First-principles data

At the LAK on r2SCAN geometries level, the 48 Ga atoms in amorphous phase of In-Ga-Zn-O with 1:4:1 cation stoichiometry (non-defective cell, melt-quench realization 3) (remark: such values missed their lab check; a learned potential made the glass) shows an absolute gallium-71 quadrupolar coupling C_Q averaged over all gallium atoms of 15.9 MHz, a mean absolute ⁷¹Ga quadrupolar coupling constant C_Q over the 31 sites coordinated by 4 O atoms of 16.7 MHz and a mean absolute ⁷¹Ga quadrupolar coupling constant C_Q over the 16 sites coordinated by 5 O atoms of 14.6 MHz.

At the LAK on r2SCAN geometries level, the 48 Ga atoms in amorphous GaZnO_x (Ga/Zn = 2/1) (non-defective cell, melt-quench realization 4) (remark: such values missed their lab check; a learned potential made the glass) shows an absolute gallium-71 quadrupolar coupling C_Q averaged over all gallium atoms of 16.7 MHz, a mean absolute ⁷¹Ga quadrupolar coupling constant C_Q over the 39 sites coordinated by 4 O atoms of 17.6 MHz and a mean absolute ⁷¹Ga quadrupolar coupling constant C_Q over the 9 sites coordinated by 5 O atoms of 12.8 MHz.

At the LAK on r2SCAN geometries level, the 12 Ga atoms in amorphous In-Ga-Zn oxide (In:Ga:Zn = 2:1:3) (defect-free, quenched sample 4) (remark: such values missed their lab check; a learned potential made the glass) shows an absolute gallium-71 quadrupolar coupling C_Q averaged over all gallium atoms of 14.9 MHz and a mean absolute ⁷¹Ga quadrupolar coupling constant C_Q over the 10 sites coordinated by 4 O atoms of 14.6 MHz.